Computed values

Formula	System	Method	Remark	Result
cubic SiC (3C, F-43m) with 6.25% of the silicon atoms replaced by boron (3.0×10²¹ cm⁻³)	periodically repeated neutral dopants, lattice constants fixed at the undoped r2SCAN values, no SOC	LAK on r2SCAN geometries	not checked against measurements	band velocity relative to the undoped band's (corrected for the array's band folding, at the Fermi surface) 1.02; spectral weight kept by the unfolded band (at the Fermi surface) 90 %; share of the band on B (at the Fermi surface) 3.3 %; share of the band on the replaced atom before doping (at the Fermi surface) 1.8 %
In2O3 (Ia-3) with Si on 6.25% of the In sites (1.9×10²¹ cm⁻³)	periodic array of neutral dopants, site beside 6 O, at the undoped r2SCAN lattice, site symmetry -3, no spin-orbit coupling	LAK on r2SCAN geometries	not checked against measurements; another form is close in energy, and other methods may prefer it	band velocity relative to the undoped band's (corrected for the array's band folding, at the Fermi surface) 0.97; spectral weight kept by the unfolded band (at the Fermi surface) 93 %; share of the band on Si (at the Fermi surface) 1.2 %; share of the band on the replaced atom before doping (at the Fermi surface) 3.5 %
ZnO:Nb (P63mc, [Nb] = 1.2×10²¹ cm⁻³, 2.78% of Zn sites)	periodic array of neutral dopants, at the undoped r2SCAN lattice, site symmetry m, no spin-orbit coupling	DFT (r2SCAN)	not checked against measurements; another form is close in energy, and other methods may prefer it; the mass is rough, as the band is strongly mixed; dopant states pin the Fermi level, so the carrier count is an estimate	band velocity relative to the undoped band's (corrected for the array's band folding, conduction band, at the level that one electron per dopant would reach) 0.86
In2O3 (Ia-3) with Sn on 6.25% of the In sites (1.9×10²¹ cm⁻³)	periodic array of neutral dopants, site beside 6 O, at the undoped r2SCAN lattice, site symmetry -3, no spin-orbit coupling	LAK on r2SCAN geometries	not checked against measurements; another form is close in energy, and other methods may prefer it	band velocity relative to the undoped band's (corrected for the array's band folding, at the Fermi surface) 1; spectral weight kept by the unfolded band (at the Fermi surface) 98 %; share of the band on Sn (at the Fermi surface) 4.3 %; share of the band on the replaced atom before doping (at the Fermi surface) 3.5 %
ZnO:B (P63mc, [B] = 2.6×10²¹ cm⁻³, 6.25% of Zn sites)	periodically repeated neutral dopants, lattice constants fixed at the undoped r2SCAN values, no SOC	HSE06 on r2SCAN geometries	not checked against measurements; the mass is rough, as the band is strongly mixed	band velocity relative to the undoped band's (corrected for the array's band folding, at the Fermi surface) 0.87
SnO2:Hf (P42/mnm, 3.12% of Sn sites, [Hf] = 8.6×10²⁰ cm⁻³)	periodically repeated neutral dopants, lattice constants fixed at the undoped r2SCAN values, no SOC	HSE06 on r2SCAN geometries	not checked against measurements	band velocity relative to the undoped band's (corrected for the array's band folding, conduction band, at the level that one electron per dopant would reach) 0.98; spectral weight kept by the unfolded band (conduction band, at the level that one electron per dopant would reach) 97 %; share of the band on Hf (conduction band, at the level that one electron per dopant would reach) 0.4 %; share of the band on the replaced atom before doping (conduction band, at the level that one electron per dopant would reach) 1.8 %
InAs (space group F-43m) doped with 6.6×10²⁰ cm⁻³ S occupying 3.7% of the As sublattice	neutral dopants in a periodic supercell, lattice constants fixed at the undoped r2SCAN+rVV10 values, without SOC	TASK on r2SCAN geometries	not checked against measurements	band velocity relative to the undoped band's (corrected for the array's band folding, at the Fermi surface) 0.97; spectral weight kept by the unfolded band (at the Fermi surface) 91 %; share of the band on S (at the Fermi surface) 2.9 %; share of the band on the replaced atom before doping (at the Fermi surface) 1.6 %
heavily Ge-doped GaN (P6₃mc) at a doping level of 9.2×10²⁰ cm⁻³ (2.08% of N replaced)	periodically repeated neutral dopants, lattice constants fixed at the undoped r2SCAN values, no SOC	TASK on r2SCAN geometries	not checked against measurements	band velocity relative to the undoped band's (corrected for the array's band folding, valence band, at the level that one hole per dopant would reach) 0.92; spectral weight kept by the unfolded band (valence band, at the level that one hole per dopant would reach) 75 %; share of the band on Ge (valence band, at the level that one hole per dopant would reach) 0.7 %; share of the band on the replaced atom before doping (valence band, at the level that one hole per dopant would reach) 1.6 %